PBEsol ΔSCF on r2SCAN+rVV10 geometries predicts that an N atom (bonded to H, C and N) of intact adsorbed benzotriazole on bare TiN (100) substrate (adsorbate coverage of 0.86 per nm²) (remark: not checked against measurements) has a core-level N 1s binding-energy shift (relative to N bonded to H, C and N in gaseous benzotriazole, after adding the adsorbate-free surface's work function) of -2.82 eV. RPBE ΔSCF on r2SCAN+rVV10 geometries predicts that an N atom (in C6H18N3Ti; bonded to 2 C and Ti, and to W of the surface; one of 2 alike) of the adsorbed product of the step Ti(NMe2)4 → Ti(NMe2)3* + NMe2* on clean W(110) (adsorbate coverage of 0.88 per nm²) (remark: not checked against measurements; the product may have lower forms) has a core-level N 1s binding-energy shift (relative to N bonded to 2 C and Ti in gaseous Ti(NMe2)4, after adding the adsorbate-free surface's work function) of 0.38 eV.